GGA-PBEsol gives Ag$_4$PdYb in F-43m an arithmetic mean of the Voigt and Reuss shear moduli of 38.89 GPa, an E$_{Hill}$ of 103.6 GPa, an elastic stiffness coefficient c$_{11}$ of 144.5 GPa, an elastic stiffness coefficient c$_{12}$ of 81.80 GPa, an elastic stiffness coefficient c$_{44}$ of 44.94 GPa and a ν$_H$ of 0.332. r²SCAN+SOC predicts that LaMoN$_3$ in Pmc2$_1$ (uniaxial strain ∥ [010]: +0.8%) has a computed E$_g$ (direct) of 1.670 eV. HSE gives Cu$_3$HgTi$_4$ in I4/mmm a highest Γ-point phonon frequency of the simulation cell of 300.2 cm^-1. HSE predicts that monoclinic gallium oxide (biaxial ε$_∥$ = -2.4%, (100) plane) has a computed electronic band gap of 4.32 eV. As measured, unstrained Ga2O3 (β, C2/m) has a band gap of 4.8 eV (298 K). PBEsol+SOC predicts that TaV4Mo3 in P4/mmm has a computed electronic band gap of 0.00 eV. GGA-PBEsol gives CdTiSeO6 in P312 an atomic volume of 11.6 Å³/atom. G0W0+BSE gives polar orthorhombic hafnium oxide in Pca2$_1$ (uniaxial strain ∥ [001]: -3%) a refractive index at λ = 589 nm from the Bethe–Salpeter equation of 2.243. In experiments on unstrained HfO2 (phase not stated), the refractive index is 1.95 (infrared). GGA-PBEsol predicts that AgAlS$_4$Sn in I-4 (biaxial ε$_∥$ = -0.8%, (001) plane) (remark: without LO-TO splitting) has an ω$_{max}$(Γ) of 439 cm^-1. DFT-LDA gives Al$_2$S$_2$Te in I4$_1$md an atomic volume of 24.0 Å³/atom. HSE predicts that W2GaC in R3m (remark: without LO-TO splitting) has an ω$_{max}$(Γ) of 695 cm^-1. r²SCAN+SOC predicts that Au$_2$BaSi$_2$ in I4/mmm has an atomic volume of 21.2 Å³/atom. GGA-PBEsol gives AgAl$_3$Ni$_2$ in P4/mmm a lowest optical phonon frequency at Γ (imaginary shown as negative) of 80.17 cm^-1, a phonon-limited in-plane resistivity ρ$_{ab}$ at 300 K of 6.688 micro-ohm cm, a c-axis resistivity due to electron-phonon scattering at 300 K of 7.975 micro-ohm cm, an electron-phonon coupling constant λ of 0.297 and an electron mean free path λ (300 K) of 16.84 nm. GGA-PBEsol gives Al$_3$CuLa$_3$Si$_2$ in P-62m an elastic stiffness coefficient c$_{33}$ of 144.8 GPa, an elastic stiffness coefficient c$_{44}$ of 76.90 GPa, a ν$_H$ of 0.272, a polycrystalline longitudinal elastic wave velocity v$_l$ of 5.027 km s⁻¹, a transverse elastic wave velocity in the polycrystal of 2.814 km s⁻¹ and a Debye characteristic temperature from elastic data of 336.2 K. MACE-MPA-0 (machine-learned potential) gives NiSiTa in F-43m (biaxial ε$_∥$ = -1%, (001) plane) (remark: without LO-TO splitting) an ω$_{max}$(Γ) of 319 cm^-1. HSE gives AsIr$_2$SbTe$_2$ in Pm an IrAsTe–IrSbTe mixing energy (Pmn21 endmembers as reference) of 25.09 meV atom⁻¹. HSE06+D3 predicts that F$_3$H$_2$P in Cmcm (at a pressure of 1 GPa) has an atomic volume of 10.9 Å³/atom. GGA-PBEsol predicts that CTi$_3$ in Immm (remark: without LO-TO splitting) has an ω$_{max}$(Γ) of 693 cm^-1. GGA-PBEsol gives BInPSb in R3m (remark: without LO-TO splitting) an ω$_{max}$(Γ) of 742 cm^-1. PBEsol+D3 gives Cu$_4$OS$_3$ in I-42m (at a pressure of 5 GPa) a density of states within about 0.2 eV of the Fermi energy of 0.412 states/eV per atom. HSE predicts that Cs$_2$K$_2$Te$_4$Ti in C222 (remark: doubtful) has a directional harmonic mean hole mass ⟨1/m$_h$*⟩⁻¹ of 1.956 m₀. HSE gives Cu$_2$F$_6$Te in P-31m a mass density of 4.824 g/cm³, a mean nearest-neighbour distance of 2.124 Å, a unit-cell parameter a of 5.382 Å, a c-axis length of 5.059 Å and an average distance from the Cu site to its 6 nearest neighbors of 2.260 Å. r²SCAN predicts that Cu$_2$LaSc in P4/mmm (fixed LaScZn$_2$ cell) has a product of resistivity and electron mean free path in the ab plane of 10.33 10⁻¹⁶ Ω m² and a ρλ along the c-axis of 15.23 10⁻¹⁶ Ω m². GGA-PBEsol gives Ca$_6$S$_6$Se$_2$Sn in Fm-3m an elastic stiffness coefficient c$_{44}$ of 26.11 GPa, a ν$_H$ of 0.235, a polycrystalline longitudinal elastic wave velocity v$_l$ of 5.406 km s⁻¹, a transverse elastic wave velocity in the polycrystal of 3.182 km s⁻¹ and a Debye characteristic temperature from elastic data of 361.4 K. N12 gives Sb3AsNb4O16 in P1 (remark: doubtful) a directional harmonic mean hole mass ⟨1/m$_h$*⟩⁻¹ of 1.578 m₀. EAM (force field) gives Al$_5$Cu$_3$ in Pmm2 an atomic volume of 15.1 Å³/atom. MACE-MPA-0 (machine-learned potential) predicts that HfPtZn$_4$ in P6/mmm has an arithmetic mean of the Voigt and Reuss shear moduli of 46.35 GPa, an E$_{Hill}$ of 123.9 GPa, an elastic stiffness coefficient c$_{11}$ of 214.4 GPa, an elastic stiffness coefficient c$_{12}$ of 92.06 GPa, an elastic stiffness coefficient c$_{13}$ of 84.97 GPa and an elastic stiffness coefficient c$_{33}$ of 186.0 GPa. MACE-MPA-0 (machine-learned potential) predicts that Ba$_3$Lu$_2$O$_6$ in I4/mmm has a lowest optical phonon frequency at Γ (imaginary shown as negative) of 47.03 cm^-1. DFT-LDA predicts that CoCu$_3$Ti$_4$ in P4mm has a formation energy of -0.15 eV/atom. PET-OMAD-S+D3(BJ) (machine-learned potential) predicts that lithium hafnium chloride in P-31m has a lowest optical phonon frequency at Γ (imaginary shown as negative) of 88.74 cm^-1. GGA-PBEsol gives LiO$_2$RbZn in I-4m2 a formation energy of -1.57 eV/atom. DFT-LDA predicts that Li$_3$S$_3$TaTe in R3m has a directional harmonic mean hole mass ⟨1/m$_h$*⟩⁻¹ of 1.755 m₀, an arithmetic mean of the Voigt and Reuss shear moduli of 4.87 GPa, an E$_{Hill}$ of 12.70 GPa, an elastic stiffness coefficient c$_{11}$ of 19.50 GPa and an elastic stiffness coefficient c$_{12}$ of 6.14 GPa. r²SCAN+D3(BJ)-ATM gives copper bismuth oxide in P4/ncc (remark: not the ground state) a computed electronic band gap of 0.73 eV. In experiments on it, the band gap is 1.75 eV.